Task: estimate the TASK result for Cd4HgSeTe4 (P1).
Answer: calculated widest DOS gap near the Fermi level EF 1.297 eV and calculated E_gap (HOMO-LUMO) 1.297 eV

Q: What does PBEsol+DMFT give for the (010) face of NbCuTe2 (niobium copper telluride) (P21/m, monoclinic) (3.8 Å film)?
A: The largest lasting magnetic moment of any d shell in the paramagnetic regime is 0.539 Bohr magnetons, the largest instantaneous d-shell moment m_inst is 1.770 Bohr magnetons and the quasiparticle mass renormalisation is 1.444.

Task: estimate the r2SCAN result for Sc8Se9Te3 (C2, monoclinic).
Answer: ΔEf -1.8 eV atom⁻¹

Q: What does r2SCAN give for Cd replacing Ga (Cd_Ga) (3-fold site) in AsB5Ga2N6 (Cm, monoclinic) (1 in 6)?
A: The lattice parameter a is 9.534 Å, the unit-cell parameter b is 2.807 Å, the unit cell dimension c is 8.945 Å, the average distance from the dopant site to its 3 nearest neighbors is 2.083 Å and the change in average atomic volume is 1.392 %.

Q: What does LDA give for the (110) surface of NbNi (P4/mmm) (5.7 Å film) (remark: doubtful: it includes the strain energy of another functional's geometry)?
A: The specific surface energy is 2.6 J/m².

Task: estimate the HSE06 result for Mn7InN2 (manganese indium nitride) (P4/mmm, tetragonal).
Answer: density of states within about 0.4 eV of the Fermi energy 0.428 states/eV per atom, spin polarisation in the vicinity of the Fermi level -54.01 % and largest local magnetic moment (spin contribution) 3.992 Bohr magnetons

Task: estimate the BEEF-vdW result for the La-Pt-Zn compound La2Pt5Zn5 (Pmmm, orthorhombic).
Answer: density of states within about 0.4 eV of the Fermi energy 0.479 states/eV per atom

Q: What does PET-OMat-S (machine-learned potential) give for a neutral Ge interstitial in Sn2Ge13Si (Cm) (32-atom cell, from the pure elements)?
A: The formation enthalpy is 2.6 eV.